Calculated properties

YBaCuFeO5 (P4mm, No. 99), [001] axis strained uniaxially by -1% by PBEsol (remark: not the ground state) => lowest Γ-point phonon frequency excluding acoustic modes (imaginary reported as negative) 88.84 cm-1
Sr6Ag3AlSn2 (C2, No. 5), [001] axis strained uniaxially by -1% by MS1 => average DOS within approximately ±0.4 eV of the Fermi level 0.660 states/eV per atom
CaPt2B2C (I4/mmm, No. 139) by PBEsol => resistivity ρ at 300 K 15.0 micro-ohm cm
MnInAl2 (I4/mmm, No. 139) by HSE06 => average DOS within approximately ±0.2 eV of the Fermi level 0.395 states/eV per atom, spin polarisation in the vicinity of the Fermi level -20.96 %, maximum atom-resolved spin moment 4.269 Bohr magnetons